Simulation summary

Compound; Symmetry; Case; Theory; Result
Ca4AsSeSCl; I-4m2; -; r2SCAN+D3(BJ); volume 24.7 Å³ per atom
LaNiSb₂; #129; +0.5% biaxial strain in the (110) plane; DFT (r2SCAN); "density of states within about 0.2 eV of the Fermi level 0.628 states/eV per atom; energy relative to the unstrained cell 0.461 meV/atom; mean in-plane stress, positive in tension 0.586 GPa"
CsKTe; #216; -; vdW-DF2; volume 55.1 Å³ per atom
β-gallium(II) sulfide; #194; +2% uniaxial strain along [11-20]; SevenNet-0+D3(BJ) (machine-learned potential); "energy relative to the unstrained cell 1.789 meV/atom; uniaxial stress, positive in tension 1.354 GPa"